DFT results

Compound; Symmetry; System; Theory; Remark; Result
CdZn7Se2Te6; Pmm2; neutral Cu interstitial, 32-atom cell, from the pure elements; HSE06; doubtful: it includes the strain energy of another functional's geometry; defect formation energy 2.35 eV
palladium nickel selenide (Pd3NiSe8); #12; Cl on the Se site (Cl_Se) (site 2 of 3), on 1 of 24 sublattice sites; r2SCAN+D3(BJ); -; D(E) averaged from about 0.4 eV below to about 0.4 eV above EF 0.410 states/eV per atom
Cu2ZnGeTe4; #121; Nb on the Ge site (Nb_Ge), on 1 of 5 sublattice sites; r2SCAN+rVV10; -; "computed largest spacing between adjacent energy levels near the Fermi level 0.248 eV; computed energy of the lowest unoccupied state relative to the highest occupied state 0.248 eV"
Ta-W-Mo compound Ta2W2Mo; #166; (0001) surface, film 13.7 angstroms in thickness; LDA; doubtful: it includes the strain energy of another functional's geometry; surface formation energy 3.85 J/m²
MnPt7Ge2Bi2; #139; -; HSE06; -; largest atomic spin magnetic moment 4.345 μB
potassium hexafluorohafnate; #189; -; rSCAN; doubtful; hole effective mass (harmonic mean over directions) 7.955 mₑ
lanthanum palladium phosphide (LaPd5P); #123; As on the P site (As_P), on 1 of 4 sublattice sites; MACE-MPA-0 (machine-learned potential); -; substitution energy E_sub 0.30 eV
Ba-Ni-Ga compound BaNi4Ga6; #187; neutral H at an interstitial site (H_i), relative to the pure elements, supercell of 33 atoms; PBEsol; doubtful: a label or description may not fit the structure that was computed; defect formation energy -0.02 eV